Q: What does LAK on r²SCAN+rVV10 geometries give for arsenic-doped 2H-MoS2 (P63/mmc) at a doping level of 5.8×10²⁰ atoms/cm³ (1.56% S-site substitution) (layered bulk, periodic dopants (q = 0), undoped r2SCAN+rVV10 cell, w/o SOC) (remark: not checked against measurements)?
A: The energy of the conduction valley at K relative to the band edge in the undoped host is 0.038 eV and the doping-induced change in the K conduction-valley energy relative to the CBM is 0.013 eV.